Simulation summary

Ir2AgZn3 [Cmmm] | DFT (PBEsol) | bulk modulus: 191 GPa
tetragonal ordered Pt2Ge0.5Si0.5 [P4/mmm, No. 123] | DFT (PBEsol) | bulk modulus: 213 GPa